Sc3Ru3Ge2Si (P-62m), (10-10) surface plane, film thickness 17.9 Å / DFT (PBEsol) / electron work function: 4.04 eV
Rh2Cu5 (C2/c), (110) surface plane, film thickness 8.3 Å / r2SCAN+D3(BJ) / electron work function: 4.77 eV
TiTaWAl (P4mm), (110) surface, 11.5 Å film / optB88-vdW / electron work function: 4.97 eV
CaRuCoSi2 (I-4m2), (100) surface plane, film thickness 8.0 Å / HSEsol / electron work function: 4.25 eV